DFT results

[r²SCAN] Ir₃Ge₄ (#62): N(EF) including spin-orbit coupling = 0.13 per eV per atom
[r²SCAN] CoRhPt (#12): N(EF) including spin-orbit coupling = 0.75 per eV per atom, cohesive energy with SOC = 5.07 eV per atom
[r²SCAN] Zr₃Ir₂PdZn₂Al (#38): N(EF) including spin-orbit coupling = 0.65 per eV per atom
[r²SCAN] ScRhAgAu (#47): N(EF) including spin-orbit coupling = 0.13 per eV per atom
[r²SCAN] SrNp₂F₁₁ (#72): N(EF) including spin-orbit coupling = 0.73 per eV per atom
[r²SCAN] Mg3AgAu (C2/m): N(EF) including spin-orbit coupling = 0.28 per eV per atom
[r²SCAN] La₂RuPt₃Si₄ (#115): N(EF) including spin-orbit coupling = 0.32 per eV per atom, cohesive energy with SOC = 5.93 eV per atom
[r2SCAN+rVV10] La₄BiPS₂ (#10): N(EF) including spin-orbit coupling = 0.42 per eV per atom
[r²SCAN] Y3NiSn3 (C2/m): N(EF) including spin-orbit coupling = 0.50 per eV per atom
[r²SCAN] Mg₅Au₄Sn (#123): N(EF) including spin-orbit coupling = 0.29 per eV per atom
[r2SCAN+rVV10] TaMo₂Se₆ (#12): N(EF) including spin-orbit coupling = 0.15 per eV per atom
[r²SCAN] La₂Ir₂Si (#15): N(EF) including spin-orbit coupling = 0.58 per eV per atom, cohesive energy with SOC = 5.94 eV per atom
[r²SCAN] Na3YbF7 (Cm): N(EF) including spin-orbit coupling = 0.18 per eV per atom
[r²SCAN] CoPt₈ (#139): N(EF) including spin-orbit coupling = 1.07 per eV per atom, cohesive energy with SOC = 5.16 eV per atom
[r²SCAN] Li₃Pt₂Si (#141): N(EF) including spin-orbit coupling = 0.27 per eV per atom, cohesive energy with SOC = 4.00 eV per atom
[r²SCAN] BaCuOsO₅ (#15): N(EF) including spin-orbit coupling = 0.35 per eV per atom